Computed values

CoPt5 in P4/mmm by DFT-LDA (remark: doubtful: it includes the strain energy of another functional's geometry) => energy of formation -0.02 eV/atom
K2In2O2TeS in Pmm2 by SevenNet-0 (machine-learned potential) => energy of formation -1.07 eV/atom
Li2CdIn in F-43m by GGA-PBEsol => energy of formation -0.33 eV/atom
TaTi5Fe4Cu2 in I4/mmm by MACE-MPA-0 (machine-learned potential) => energy of formation -0.25 eV/atom
Ga4TeSe3 in Cm by rev-vdW-DF2 => energy of formation -0.49 eV/atom
V5WFe4 in P4/mmm by r²SCAN (remark: doubtful) => energy of formation -0.05 eV/atom
Ni2CuPb in Fm-3m by HSE => energy of formation 0.09 eV/atom
cubic SrMoO3 by RPA@r²SCAN => energy of formation -2.55 eV/atom; vs experiment: formation enthalpy -306 kcal/mol (298 K)
La3Au2 in R-3c by r²SCAN => energy of formation -0.63 eV/atom
CdZn4Se3Te2 in Cm by AM05 => energy of formation -0.44 eV/atom
Na3In3Ga2N6 in P-6 by DFT-LDA => energy of formation -0.18 eV/atom
C4GeSi7 in P3m1 by GGA-PBEsol => energy of formation 0.68 eV/atom